rev-vdW-DF2 predicts that the band of the rock of CH2 bonded to C and N (mixed with the rock of CH3 bonded to C; one mode per cell) at the reacting site after the step (O)2Hf(NEtMe)2* + H2O → (O)2Hf(NEtMe)(OH)* + HNEtMe (earlier: Hf(NEtMe)4 binds at O-H and loses NEtMe as HNEtMe, then the grafted group loses NEtMe as HNEtMe to another O-H) on amorphous SiO2 with 4.1 OH per nm² (1.5 nm² cell) (remark: such values missed their lab check in r2SCAN+rVV10; one small patch, and a learned potential made the glass; the product may have lower forms) has a harmonic wavenumber of 779 cm-1.